Calculated properties

* baddeleyite-type HfO2, Ta-for-Hf substitution neighboring a C-for-O substitution, charge -2, spin 1/2, on the O site with 4 Hf at a mean 2.20 Å, about C1 symmetry, nucleus: Ta with 1 C at 2.03 Å and 6 O at 2.08 to 2.28 Å, part of the defect and with the most spin: PBEsol on HSE06 geometries local spin population from Voronoi analysis 0.423 electrons